Calculated properties

the gas-phase reaction HfCp(OiPr)3 → HfCp(OH)(OiPr)2 + propene / ωB97M-V//PBE0-D3(BJ) (remark: not checked against measurements) / enthalpy of activation at 298 K (one step) 263.3 kJ mol⁻¹ / activation Gibbs energy ΔG‡ at 298 K and 1 bar for a single step 261 kJ mol⁻¹ / activation Gibbs energy ΔG‡ at 500 K and 1 bar for a single step 259 kJ mol⁻¹ / activation Gibbs energy ΔG‡ at 700 K and 1 bar for a single step 257 kJ mol⁻¹